r²SCAN gives CaIn8 (space group Fmmm, no. 69) a theoretical density of 6.69 g/cc, an E_coh of 2.53 eV per atom and a density of states at the Fermi level of 0.42 per eV per atom.

r²SCAN predicts that SrZnAl (space group Pnma) has a theoretical density of 4.12 g/cc, an energy relative to competing phases of 20 meV/atom, an E_coh of 2.55 eV per atom and a density of states at the Fermi level of 0.62 per eV per atom.

r2SCAN+rVV10 gives Mn3Cl8 (space group P2, no. 3) a theoretical density of 3.04 g/cc, an energy relative to competing phases of 37 meV/atom and an E_coh of 3.35 eV per atom.

r²SCAN gives BaPtPH (space group P2_13, no. 198) a theoretical density of 8.29 g/cc and an E_coh of 4.26 eV per atom.

r²SCAN predicts that LuAlGeO5 (space group Pbam, no. 55) has a theoretical density of 7.13 g/cc, an energy relative to competing phases of -4 meV/atom and an E_coh of 6.24 eV per atom.

r2SCAN+rVV10 gives RbLaSe2 (space group R-3m, no. 166) a theoretical density of 4.72 g/cc, an energy relative to competing phases of -141 meV/atom and an E_coh of 4.70 eV per atom.

r²SCAN gives Li4MgSb2 (space group P3m1, no. 156) a theoretical density of 3.16 g/cc and an E_coh of 2.55 eV per atom.

r²SCAN gives KPt2Te2 (space group P6_3/mmc, no. 194) a theoretical density of 8.73 g/cc, an energy relative to competing phases of 73 meV/atom, an E_coh of 3.93 eV per atom and a density of states at the Fermi level of 0.28 per eV per atom.